Relaxed structures from a DFT study of In on Hf's site near the interface of amorphous HfO2 on amorphous InGa3Zn2O8

They can include metastable forms and reference structures, such as a clean host or a free molecule. Learned potentials proposed many of the starting structures, and made any amorphous part.

A periodic cell (Ga30Hf39In11O160Zn20, charge -1), relaxed in r2SCAN:
260
Lattice="11 0 0 0 11 0 0 0 25.96" pbc="T T T"
O 6.295 8.399 0.001
Ga 0.845 4.871 0.192
O 0.699 1.338 0.381
Ga 1.817 9.297 0.603
O 4.487 5.749 0.731
O 0.606 7.932 0.74
O 4.21 10.99 0.728
O 3.475 8.436 0.941
Zn 4.733 1.906 0.957
O 10.233 5.821 0.979
In 9.726 2.401 1.076
O 7.565 9.977 1.458
O 7.166 5.81 1.637
Zn 7.2 0.881 1.722
O 1.802 5.473 1.715
Zn 7.049 7.931 1.77
In 9.692 9.832 1.853
O 1 10.325 1.938
Ga 1.401 1.269 2.132
Zn 5.674 4.557 2.054
Ga 4.487 9.764 2.129
O 3.144 2.023 2.211
O 6.184 2.602 2.178
Ga 0.475 6.754 2.268
O 9.005 7.763 2.336
O 0.566 3.002 2.406
O 9.352 0.864 2.499
O 8.886 3.696 2.549
Ga 8.868 5.581 2.494
In 3.445 6.753 2.45
Zn 2.599 3.827 2.707
O 5.222 8.05 2.881
O 5.707 0.058 3.051
O 1.674 7.839 3.157
O 4.223 4.889 3.382
O 3.309 10.133 3.511
Zn 7.537 2.861 3.623
O 10.554 5.792 3.583
Zn 4.03 1.001 3.715
Ga 1.47 9.641 3.738
Ga 0.137 4.061 3.883
O 10.278 9.621 4.007
O 1.161 0.729 4.074
O 8.111 6.03 4.25
In 10.075 0.792 4.507
In 9.042 7.911 4.479
Ga 6.738 10.622 4.478
O 1.871 4.254 4.588
Ga 5.44 7.851 4.722
O 7.089 8.86 4.736
O 3.451 6.883 4.885
O 8.012 0.945 4.951
O 10.218 2.96 5.043
O 6.607 3.523 5.126
Ga 3.446 5.033 5.165
O 3.672 1.953 5.292
Ga 7.199 5.169 5.546
O 1.598 9.303 5.609
O 5.873 6.406 5.739
O 5.869 0.218 6
In 1.894 1.214 6.019
Ga 2.744 8.013 6.129
Zn 5.054 2.883 6.179
O 9.723 7.873 6.45
O 4.562 8.67 6.359
O 10.802 0.314 6.562
Zn 10.979 9.308 6.669
Ga 7.444 1.093 6.768
Ga 10.443 3.385 6.807
O 4.06 4.511 6.849
Ga 4.735 10.359 7.123
O 1.049 2.628 7.319
O 10.534 5.128 7.317
O 7.939 5.177 7.267
Zn 5.654 7.227 7.423
O 3.028 10.997 7.402
O 6.307 2.309 7.585
O 9.086 2.304 7.578
Ga 9.119 6.597 7.624
O 2.039 7.415 7.722
O 8.306 10.746 7.8
Ga 9.923 0.623 8.213
O 7.403 7.631 8.244
Zn 0.935 5.869 8.282
O 5.767 10.379 8.634
In 7.693 3.594 8.671
O 0.387 9.809 8.659
Ga 4.209 4.655 8.777
O 4.552 6.644 8.897
Ga 7.447 9.407 8.864
Ga 2.191 10.317 8.9
Zn 1.778 2.646 9.016
Zn 5.468 1.523 9.184
O 3.774 2.857 9.155
O 10.206 6.898 9.209
Ga 2.857 7.378 9.455
O 6.017 4.611 9.588
O 2.376 5.453 9.605
O 3.461 9.165 9.584
O 1.956 0.763 9.968
O 9.917 1.002 10.044
Ga 10.724 8.683 10.015
O 7.185 2.036 10.088
O 8.954 9.323 10.135
In 6.336 6.632 10.193
O 8.876 4.154 10.437
O 6.438 8.824 10.496
O 1.342 7.833 10.601
Ga 9.569 5.865 10.675
Ga 4.875 9.884 10.669
O 4.848 0.708 10.793
O 1.15 3.132 10.759
Ga 8.316 0.923 11.02
Zn 0.499 0.445 11.142
In 3.314 1.994 11.209
O 8.161 6.847 11.189
Ga 1.858 4.797 11.418
Zn 7.222 3.464 11.54
O 3.559 4.023 11.694
O 10.993 5.323 11.679
Ga 7.97 8.797 11.693
O 5.083 6.694 11.866
O 0.1 9.611 11.861
In 10.275 3.147 12.013
O 7.711 10.673 12.221
O 4.529 9.377 12.389
O 8.352 2.103 12.502
Ga 4.741 5.074 12.53
Ga 1.155 8.051 12.493
O 10.977 1.295 12.811
O 2.128 6.332 12.818
O 2.808 0.93 12.923
O 6.259 4.15 12.965
Zn 5.705 8.068 13.192
O 1.296 3.728 13.319
O 10.602 7.413 13.387
O 7.61 8.233 13.382
Zn 10.4 10.413 13.48
Zn 3.477 10.226 13.644
O 9.719 4.21 13.796
Hf 0.266 5.531 13.866
Hf 7.433 0.803 14.093
Hf 1.556 1.939 14.093
O 2.12 8.636 14.057
O 4.322 5.257 14.38
Zn 8.934 7.438 14.532
O 5.748 2.042 14.687
Hf 3.195 6.941 14.708
O 8.954 10.683 14.741
Hf 5.778 4.037 15.036
O 4.931 7.965 14.966
O 0.584 10.844 15.051
O 8.473 2.142 15.335
O 6.143 10.625 15.27
O 1.675 5.681 15.362
O 3.03 2.448 15.469
O 3.342 10.582 15.543
O 7.363 5.077 15.58
O 10.084 5.969 15.6
O 0.371 2.256 15.724
Hf 9.171 4.087 15.804
Hf 9.962 0.871 16.115
Hf 4.619 1.023 16.098
O 7.959 7.915 16.136
Hf 1.59 9.486 16.169
Hf 6.176 8.872 16.438
O 2.724 7.696 16.589
O 0.015 8.135 16.671
O 5.432 3.936 17.017
Hf 1.843 3.039 17.115
O 10.975 4.151 17.052
Hf 0.705 6.237 17.086
O 5.497 7.158 17.523
O 10.165 10.397 17.491
O 5.933 1.184 17.614
O 8.459 4.267 17.701
Hf 9.144 8.52 17.711
Hf 6.873 5.613 17.807
O 9.528 1.832 17.884
O 3.508 1.919 17.864
O 7.515 9.728 17.892
O 2.188 10.111 17.91
O 2.206 4.856 17.993
O 4.977 9.662 17.984
Hf 3.715 8.047 18.439
O 1.076 1.824 18.507
O 8.247 6.868 18.653
Hf 5.277 2.841 18.802
Hf 10.08 3.661 18.899
O 10.759 5.788 18.891
O 1.67 7.498 18.932
Hf 10.052 0.404 19.274
Hf 2.65 0.57 19.297
Hf 6.404 10.932 19.251
O 6.132 4.739 19.431
O 10.156 8.467 19.495
O 3.864 6.422 19.653
O 6.911 2.086 19.778
Hf 1.788 5.631 19.919
O 4.599 0.94 19.98
O 3.243 9.318 20.133
O 0.805 10.801 20.134
O 8.345 10.819 20.126
O 8.865 4.554 20.233
O 0.744 3.929 20.309
O 9.899 2.092 20.415
O 4.191 3.477 20.429
Hf 9.452 6.553 20.435
Hf 0.971 8.777 20.445
O 6.136 9.795 20.998
O 2.333 1.66 21.121
Hf 7.574 3.326 21.23
Hf 4.735 5.357 21.222
O 0.429 6.829 21.225
O 8.058 7.754 21.307
Hf 0.526 2.344 21.572
O 2.668 5.698 21.745
Hf 4.413 9.104 21.861
O 10.245 9.583 21.855
Hf 8.223 9.75 21.927
Hf 4.177 2.055 22.018
O 6.636 4.95 21.986
O 5.31 7.228 22.023
O 2.082 8.639 22.291
O 9.169 5.76 22.409
O 4.184 0.01 22.526
O 6.197 2.196 22.467
O 8.764 2.872 22.791
O 4.201 4.008 22.895
Hf 7.306 6.711 22.93
O 0.488 3.563 23.131
Hf 1.565 6.753 23.124
O 0.477 1.026 23.227
In 0.588 10.006 23.418
O 8.173 0.135 23.456
O 7.483 8.674 23.607
Hf 9.626 4.428 23.881
O 0.178 8.09 23.954
O 4.379 8.963 24
O 3.173 1.736 24.057
Hf 7.301 1.946 24.217
O 3.079 6.44 24.396
O 0.298 5.776 24.537
O 5.798 5.964 24.466
Hf 4.008 10.903 24.592
Hf 1.267 2.24 24.681
O 8.517 6.304 24.709
O 5.997 0.346 24.82
Hf 4.167 4.467 24.815
O 8.046 3.723 25.005
O 2.045 10.193 24.987
Hf 7.526 9.979 25.228
Hf 4.648 7.459 25.341
Hf 10.083 7.393 25.436
O 5.39 3.04 25.455
O 10.656 3.497 25.534
O 2.327 3.873 25.484
O 9.453 9.318 25.703
Zn 7.164 5.249 25.761
O 8.223 1.178 25.954

A periodic cell (Ga30Hf39In11O160Zn20, net moment 1 μB), relaxed in r2SCAN:
260
Lattice="11 0 0 0 11 0 0 0 25.96" pbc="T T T"
O 6.253 8.416 0.057
Ga 0.87 4.853 0.206
O 0.657 1.349 0.39
Ga 1.812 9.332 0.623
O 4.364 10.982 0.642
O 4.523 5.733 0.743
O 0.363 8.196 0.895
O 3.446 8.443 0.911
Zn 4.811 1.907 0.959
O 10.3 5.867 0.952
In 9.739 2.414 1.081
O 7.757 9.908 1.372
O 1.831 5.548 1.679
O 7.19 5.828 1.694
Zn 7.318 0.826 1.753
Zn 7.083 7.922 1.802
In 9.835 9.774 1.837
O 1.097 10.405 1.971
Ga 1.434 1.315 2.133
Zn 5.709 4.564 2.087
Ga 4.542 9.758 2.085
O 3.197 2.027 2.167
O 6.229 2.621 2.162
Ga 0.494 6.795 2.28
O 0.629 3.055 2.385
O 9.016 7.733 2.377
O 9.379 0.843 2.473
O 8.931 3.722 2.55
Ga 8.901 5.615 2.54
In 3.479 6.757 2.465
Zn 2.643 3.841 2.704
O 5.242 8.062 2.868
O 5.815 0.04 2.978
O 1.729 7.887 3.114
O 4.246 4.894 3.386
O 3.393 10.167 3.478
Zn 7.574 2.884 3.619
O 10.603 5.804 3.577
Zn 4.098 1.02 3.69
Ga 1.548 9.682 3.748
Ga 0.174 4.072 3.891
O 10.323 9.625 3.989
O 1.201 0.765 4.085
O 8.178 6.027 4.306
In 10.107 0.785 4.508
In 9.064 7.935 4.512
Ga 6.768 10.629 4.479
O 1.908 4.262 4.577
Ga 5.45 7.866 4.724
O 7.103 8.863 4.719
O 8.041 0.951 4.942
O 3.463 6.892 4.875
O 10.248 2.962 5.031
O 6.63 3.534 5.114
Ga 3.476 5.041 5.175
O 3.71 1.977 5.254
Ga 7.217 5.174 5.568
O 1.638 9.311 5.598
O 5.881 6.409 5.724
O 5.876 0.233 5.973
In 1.931 1.269 6.022
Ga 2.765 8.011 6.139
Zn 5.08 2.893 6.178
O 4.58 8.679 6.35
O 9.75 7.897 6.469
O 10.831 0.328 6.562
Zn 0.026 9.321 6.682
Ga 7.465 1.104 6.764
Ga 10.449 3.396 6.802
O 4.084 4.515 6.85
Ga 4.75 10.373 7.113
O 1.07 2.668 7.314
O 10.536 5.144 7.296
O 7.938 5.186 7.29
O 3.044 0.021 7.394
Zn 5.666 7.219 7.421
O 6.321 2.311 7.58
O 9.097 2.31 7.57
Ga 9.125 6.611 7.63
O 2.04 7.419 7.717
O 8.321 10.748 7.78
Ga 9.934 0.623 8.21
O 7.412 7.643 8.229
Zn 0.933 5.87 8.284
O 5.785 10.397 8.617
In 7.699 3.594 8.682
O 0.399 9.816 8.66
Ga 4.212 4.654 8.786
O 4.552 6.645 8.889
Ga 7.453 9.415 8.856
Ga 2.204 10.335 8.895
Zn 1.771 2.655 9.026
Zn 5.468 1.526 9.183
O 3.773 2.857 9.153
O 10.211 6.897 9.216
Ga 2.857 7.384 9.455
O 6.016 4.611 9.596
O 2.374 5.457 9.603
O 3.469 9.172 9.564
O 1.95 0.771 9.97
O 9.917 1.003 10.042
Ga 10.725 8.69 10.017
O 7.183 2.035 10.088
O 8.95 9.327 10.127
In 6.331 6.633 10.194
O 8.871 4.154 10.446
O 6.431 8.826 10.485
O 1.347 7.84 10.602
Ga 9.563 5.866 10.681
Ga 4.871 9.883 10.671
O 4.842 0.704 10.788
O 1.139 3.139 10.766
Ga 8.315 0.921 11.018
Zn 0.496 0.44 11.148
In 3.312 1.993 11.214
O 8.155 6.854 11.185
Ga 1.85 4.803 11.416
Zn 7.216 3.463 11.547
O 3.546 4.022 11.694
O 10.983 5.322 11.688
Ga 7.96 8.798 11.689
O 5.074 6.687 11.864
O 0.082 9.604 11.859
In 10.269 3.141 12.019
O 7.706 10.67 12.218
O 4.515 9.368 12.384
O 8.342 2.099 12.505
Ga 4.736 5.066 12.528
Ga 1.139 8.043 12.494
O 10.965 1.284 12.818
O 2.112 6.321 12.82
O 2.796 0.93 12.925
O 6.245 4.136 12.975
Zn 5.692 8.06 13.188
O 1.276 3.713 13.337
O 10.59 7.407 13.4
O 7.595 8.235 13.381
Zn 10.359 10.407 13.473
Zn 3.457 10.217 13.632
O 9.701 4.2 13.806
Hf 0.249 5.519 13.87
Hf 7.412 0.806 14.09
Hf 1.543 1.927 14.104
O 2.106 8.622 14.054
O 4.298 5.243 14.375
Zn 8.926 7.453 14.534
O 5.721 2.029 14.699
Hf 3.177 6.927 14.706
O 8.917 10.678 14.747
Hf 5.744 4.022 15.042
O 4.917 7.945 14.963
O 0.527 10.804 15.055
O 8.456 2.137 15.345
O 6.115 10.615 15.261
O 1.658 5.674 15.366
O 3.015 2.437 15.488
O 3.297 10.572 15.527
O 7.33 5.07 15.592
O 10.069 5.957 15.61
O 0.376 2.203 15.758
Hf 9.133 4.087 15.806
Hf 9.929 0.851 16.128
Hf 4.587 0.994 16.101
O 7.958 7.899 16.15
Hf 1.561 9.469 16.154
Hf 6.167 8.863 16.415
O 2.702 7.682 16.595
O 10.986 8.117 16.706
O 5.403 3.946 17.026
Hf 1.816 2.998 17.142
O 10.947 4.127 17.059
Hf 0.672 6.213 17.077
O 5.48 7.174 17.535
O 10.109 10.384 17.518
O 5.918 1.196 17.605
O 8.432 4.266 17.716
Hf 9.125 8.502 17.743
Hf 6.848 5.617 17.804
O 9.501 1.82 17.904
O 3.478 1.883 17.88
O 4.931 9.695 17.92
O 7.478 9.7 17.892
O 2.121 10.124 17.891
O 2.181 4.832 18.007
Hf 3.696 8.067 18.419
O 1.037 1.802 18.558
O 8.234 6.854 18.674
Hf 5.253 2.837 18.794
Hf 10.047 3.643 18.904
O 10.743 5.781 18.903
O 1.657 7.508 18.962
Hf 6.365 10.922 19.212
Hf 10.022 0.39 19.293
Hf 2.627 0.527 19.318
O 6.079 4.756 19.428
O 10.129 8.473 19.571
O 3.848 6.468 19.674
O 6.888 2.092 19.776
Hf 1.766 5.607 19.909
O 4.585 0.939 19.989
O 3.212 9.405 20.081
O 8.292 10.805 20.115
O 0.747 10.773 20.199
O 0.704 3.908 20.323
O 8.848 4.545 20.26
O 4.161 3.453 20.422
Hf 9.445 6.535 20.447
O 9.838 2.081 20.454
Hf 1.005 8.753 20.473
O 6.063 9.724 20.906
O 2.315 1.62 21.147
Hf 7.585 3.275 21.243
Hf 4.739 5.328 21.176
O 0.411 6.809 21.253
O 7.996 7.704 21.301
Hf 0.51 2.306 21.563
O 2.662 5.574 21.717
Hf 8.052 9.671 21.85
Hf 4.339 9.032 21.852
Hf 4.177 2.022 21.99
O 6.636 4.918 21.979
O 5.279 7.182 22.047
O 10.047 9.609 22.039
O 2.256 8.434 22.157
O 6.186 2.189 22.473
O 9.152 5.758 22.456
O 4.197 10.961 22.519
O 8.724 2.846 22.868
O 4.22 3.978 22.897
Hf 7.254 6.676 22.937
O 0.485 3.544 23.125
Hf 1.643 6.709 23.075
O 0.363 1.035 23.28
O 7.951 0.16 23.441
O 7.309 8.681 23.568
In 0.042 10.101 23.8
Hf 9.651 4.406 23.866
O 3.146 1.712 24.025
O 0.436 8.106 24.019
O 4.29 8.917 24.011
Hf 7.197 2.098 24.301
O 3.121 6.342 24.397
O 0.308 5.772 24.525
O 5.816 5.95 24.484
Hf 3.898 10.852 24.54
O 6.009 0.281 24.724
Hf 1.258 2.229 24.678
O 8.499 6.476 24.739
Hf 4.178 4.443 24.791
O 8.05 3.842 25.033
O 1.961 10.259 25.014
Hf 7.512 9.922 25.221
Hf 4.635 7.432 25.344
O 5.45 2.962 25.365
Hf 10.174 7.357 25.367
O 9.55 9.437 25.354
O 10.663 3.51 25.538
O 2.347 3.845 25.497
Zn 7.21 5.376 25.805
O 8.182 1.226 25.933

A periodic cell (Ga30Hf39In11O160Zn20, net moment 1 μB), relaxed in r2SCAN:
260
Lattice="11 0 0 0 11 0 0 0 25.96" pbc="T T T"
O 8.175 1.19 0.027
O 6.292 8.414 0.065
Ga 0.858 4.842 0.203
O 0.648 1.331 0.398
Ga 1.825 9.318 0.596
O 4.208 10.967 0.714
O 4.526 5.73 0.754
Zn 4.745 1.887 0.918
O 0.41 8.131 0.89
O 3.449 8.408 0.918
O 10.26 5.849 0.987
In 9.748 2.386 1.099
O 7.65 9.995 1.326
O 7.191 5.777 1.645
Zn 7.206 0.867 1.717
O 1.821 5.512 1.686
Zn 7.044 7.84 1.76
In 9.829 9.778 1.782
O 1.109 10.374 1.963
Ga 1.437 1.291 2.134
Zn 5.689 4.529 2.064
Ga 4.501 9.745 2.102
O 3.181 2.034 2.19
O 6.207 2.577 2.171
Ga 0.516 6.771 2.285
O 8.925 7.811 2.301
O 0.601 3.028 2.404
O 9.349 0.792 2.47
Ga 8.895 5.56 2.502
In 3.485 6.739 2.459
O 8.903 3.677 2.555
Zn 2.628 3.836 2.714
O 5.252 8.052 2.861
O 5.803 0.043 2.982
O 1.739 7.851 3.142
O 4.248 4.88 3.388
O 3.398 10.138 3.536
Zn 7.565 2.838 3.648
O 10.571 5.809 3.573
Zn 4.085 1.012 3.696
Ga 1.539 9.653 3.745
Ga 0.164 4.071 3.9
O 10.324 9.591 3.951
O 1.19 0.741 4.077
O 8.134 6.037 4.235
In 10.1 0.759 4.498
In 9.049 7.927 4.472
Ga 6.762 10.631 4.483
O 1.895 4.29 4.575
Ga 5.444 7.866 4.724
O 7.101 8.869 4.719
O 8.033 0.964 4.932
O 3.485 6.893 4.88
O 10.239 2.953 5.032
O 6.607 3.543 5.105
Ga 3.477 5.042 5.175
O 3.691 1.975 5.259
Ga 7.219 5.178 5.54
O 1.625 9.298 5.601
O 5.899 6.419 5.729
O 5.873 0.24 5.973
In 1.919 1.232 6.02
Ga 2.77 8.012 6.139
Zn 5.066 2.889 6.182
O 9.738 7.876 6.435
O 4.583 8.678 6.355
O 10.815 0.303 6.544
Zn 0.013 9.294 6.681
Ga 7.467 1.105 6.769
Ga 10.447 3.383 6.804
O 4.079 4.518 6.85
Ga 4.753 10.37 7.116
O 1.056 2.629 7.315
O 10.546 5.13 7.299
O 7.954 5.176 7.256
O 3.043 0.006 7.393
Zn 5.67 7.217 7.426
O 6.318 2.314 7.575
O 9.09 2.296 7.564
Ga 9.126 6.606 7.62
O 2.042 7.419 7.717
O 8.321 10.737 7.771
Ga 9.937 0.608 8.204
O 7.419 7.635 8.231
Zn 0.936 5.867 8.288
O 5.79 10.399 8.616
In 7.7 3.599 8.672
O 0.396 9.816 8.653
Ga 4.211 4.658 8.788
O 4.554 6.648 8.893
Ga 7.454 9.409 8.856
Ga 2.204 10.329 8.899
Zn 1.776 2.654 9.02
O 3.776 2.858 9.149
Zn 5.471 1.527 9.182
O 10.213 6.9 9.203
Ga 2.859 7.383 9.456
O 6.021 4.616 9.584
O 2.378 5.458 9.604
O 3.472 9.171 9.57
O 1.955 0.77 9.966
O 9.917 0.998 10.032
Ga 10.727 8.693 10.018
O 7.185 2.04 10.081
O 8.953 9.328 10.128
In 6.333 6.633 10.201
O 8.873 4.16 10.434
O 6.433 8.826 10.483
O 1.347 7.841 10.6
Ga 9.567 5.871 10.673
Ga 4.874 9.883 10.677
O 4.844 0.706 10.785
O 1.142 3.139 10.759
Ga 8.316 0.925 11.013
Zn 0.497 0.452 11.143
In 3.315 1.996 11.212
O 8.161 6.857 11.184
Ga 1.852 4.8 11.424
Zn 7.219 3.467 11.542
O 3.555 4.027 11.687
O 10.986 5.328 11.683
Ga 7.962 8.802 11.691
O 5.08 6.694 11.87
O 0.094 9.612 11.855
In 10.27 3.15 12.018
O 7.699 10.676 12.21
O 4.524 9.375 12.393
O 8.348 2.104 12.495
Ga 4.735 5.073 12.534
Ga 1.147 8.049 12.496
O 10.972 1.296 12.812
O 2.119 6.331 12.822
O 2.803 0.936 12.925
O 6.246 4.14 12.97
Zn 5.697 8.065 13.202
O 1.287 3.728 13.322
O 10.594 7.417 13.396
O 7.601 8.238 13.381
Zn 10.377 10.415 13.469
Zn 3.464 10.225 13.639
O 9.708 4.21 13.803
Hf 0.252 5.532 13.869
Hf 7.41 0.806 14.088
Hf 1.55 1.942 14.099
O 2.109 8.63 14.063
O 4.305 5.252 14.38
Zn 8.925 7.454 14.543
O 5.722 2.034 14.696
Hf 3.18 6.935 14.718
O 8.93 10.686 14.732
Hf 5.755 4.028 15.04
O 4.917 7.957 14.975
O 0.551 10.831 15.048
O 8.453 2.146 15.33
O 6.126 10.622 15.271
O 1.661 5.677 15.367
O 3.015 2.443 15.489
O 3.314 10.576 15.534
O 7.338 5.077 15.586
O 10.071 5.969 15.606
O 0.369 2.239 15.739
Hf 9.144 4.092 15.806
Hf 9.937 0.869 16.106
Hf 4.596 1.005 16.106
O 7.951 7.912 16.156
Hf 1.565 9.482 16.159
Hf 6.162 8.87 16.441
O 2.691 7.685 16.609
O 10.991 8.132 16.699
O 5.409 3.947 17.024
Hf 1.822 3.02 17.139
O 10.959 4.148 17.056
Hf 0.683 6.233 17.08
O 5.474 7.179 17.543
O 10.125 10.401 17.494
O 5.919 1.195 17.616
O 8.44 4.284 17.709
Hf 9.131 8.516 17.743
Hf 6.848 5.629 17.805
O 9.509 1.849 17.873
O 3.483 1.9 17.884
O 7.489 9.717 17.907
O 2.158 10.126 17.89
O 2.183 4.852 18.015
O 4.944 9.697 17.959
Hf 3.674 8.091 18.447
O 1.037 1.808 18.537
O 8.23 6.867 18.672
Hf 5.256 2.842 18.795
Hf 10.061 3.669 18.896
O 10.749 5.797 18.9
O 1.65 7.544 19.005
Hf 6.386 10.931 19.24
Hf 10.047 0.428 19.256
Hf 2.638 0.531 19.319
O 6.094 4.754 19.432
O 10.13 8.467 19.551
O 3.845 6.475 19.682
O 6.896 2.091 19.776
Hf 1.767 5.641 19.922
O 4.589 0.95 20.001
O 3.225 9.429 20.113
O 8.34 10.822 20.123
O 8.849 4.564 20.242
O 0.758 10.799 20.172
O 0.711 3.927 20.328
O 9.855 2.106 20.424
O 4.171 3.463 20.426
Hf 9.445 6.552 20.443
Hf 0.949 8.79 20.548
O 6.112 9.767 20.96
O 2.309 1.641 21.147
Hf 7.585 3.311 21.216
Hf 4.729 5.341 21.187
O 0.403 6.804 21.273
O 8.028 7.732 21.316
Hf 0.502 2.33 21.566
O 2.661 5.597 21.738
Hf 4.361 9.062 21.862
Hf 8.15 9.723 21.873
Hf 4.165 2.025 21.989
O 6.627 4.928 21.983
O 5.292 7.198 22.047
O 10.186 9.531 21.968
O 2.253 8.449 22.2
O 9.146 5.748 22.445
O 6.195 2.175 22.464
O 4.186 10.977 22.532
O 8.747 2.855 22.808
O 4.218 3.973 22.898
Hf 7.267 6.685 22.921
O 0.488 3.555 23.141
Hf 1.624 6.73 23.092
O 0.364 1.04 23.276
O 8.179 0.126 23.453
O 7.352 8.679 23.57
In 0.013 10.11 23.808
Hf 9.639 4.398 23.863
O 3.146 1.721 24.049
O 0.353 8.096 24.022
O 4.343 8.934 24.031
Hf 7.236 1.977 24.208
O 3.111 6.369 24.421
O 5.809 5.945 24.482
O 0.297 5.774 24.56
Hf 3.931 10.873 24.57
Hf 1.254 2.22 24.681
O 8.497 6.388 24.739
O 5.968 0.328 24.794
Hf 4.168 4.431 24.794
O 8.05 3.731 25.007
O 1.952 10.235 24.986
Hf 7.487 9.986 25.126
Hf 4.639 7.425 25.336
O 5.431 2.997 25.412
Hf 10.133 7.346 25.4
O 10.65 3.498 25.549
O 2.335 3.841 25.5
O 9.547 9.436 25.468
Zn 7.182 5.256 25.76
